First-principles data

[PBEsol ΔSCF on r2SCAN+rVV10 geometries] clean W(110) surface, surface W atom (bonded to H and 10 W, and to Se of the adsorbate; 0.1 Å above the adsorbate-free surface's top heavy atom) beside reacted H2Se (split into Se (on W) and 2 × H (on W)), surface coverage 0.88 nm⁻² (remark: its lab check passed, but had no case like this; other products may be lower): E_B(W 4f7/2) (E_F = 0, calibrated to one experimental line) = 31.39 eV, binding energy offset of the tungsten 4f7/2 photoemission peak from the substrate's own peak = 0.00 eV